DFT results

Task: estimate the PBE+D3(BJ) result for a 2D sheet of SnHfS4 (No. 12) (2 ML).
Answer: computed smallest direct gap 0.928 eV

Task: estimate the HSE06@PBE result for a (001)-oriented KSbSe2 surface (No. 13) (d_slab = 12.5 Å).
Answer: computed smallest direct gap 1.681 eV

Q: What does PBEsol give for a (11-20)-oriented InKS2 surface (No. 166) (d_slab = 7.8 Å)?
A: The computed smallest direct gap is 2.521 eV.

Q: What does HSE06@PBE give for a (010)-oriented SnSrO2 surface (No. 11) (d_slab = 6.6 Å)?
A: The computed smallest direct gap is 3.365 eV.